Crystal & Theory & Result \\
\hline
an adatom of H on free-standing monolayer 2H-WSe2 & HSE06 & q at EF = E_VBM + Eg/2 0.00 e; upper end of the range of stable charges 1 e; lowest stable charge state -1 e \\
Ta on Mo's site beside O on S's site in free-standing monolayer 2H-MoS2 & HSE06 & q at EF = E_VBM + Eg/2 -1 e; upper end of the range of stable charges 0.00 e; lowest stable charge state -1 e \\
P adatom on a freestanding 2H-WS2 monolayer & dielectric-dependent range-separated hybrid r2SCAN & q at EF = E_VBM + Eg/2 0.00 e; upper end of the range of stable charges 1 e; lowest stable charge state -1 e \\
S atom occupying the N lattice site of a freestanding h-BN single layer & rev-vdW-DF2 & q at EF = E_VBM + Eg/2 1 e \\
P adatom on a freestanding 2H-MoTe2 monolayer & dielectric-dependent range-separated hybrid r2SCAN & q at EF = E_VBM + Eg/2 0.00 e; upper end of the range of stable charges 1 e; lowest stable charge state -1 e \\
adsorbed Pd atom (Pd_ad) on free-standing monolayer 1T-HfS2 & dielectric-dependent range-separated hybrid r2SCAN & q at EF = E_VBM + Eg/2 0.00 e; upper end of the range of stable charges 2 e; lowest stable charge state 0.00 e \\